{"compound": "CdNiTe2", "space_group": "R-3m", "method": "PBEsol", "formation enthalpy [eV atom⁻¹]": -0.16}
{"compound": "CdB2ZrO6", "space_group": "R-3", "method": "MACE-MPA-0 (machine-learned potential)", "formation enthalpy [eV atom⁻¹]": -2.62}